{"compound": "hydroxylated monoclinic HfO2(001) surface (7.6 bridging OH/nm²)", "system": "surface Hf atom (bonded to 8 O; 4.2 Å below the adsorbate-free surface's top heavy atom) beside reacted F2 (split into 2 × F (on Hf)), areal coverage of 0.95 per square nanometer", "method": "PBEsol ΔSCF on r2SCAN+rVV10 geometries", "remark": "its lab check passed, but had no case like this; other products may be lower; less sure for a transition metal in a compound", "Hf 4f7/2 chemical shift referenced to the substrate's own Hf 4f7/2 line [eV]": 0.20}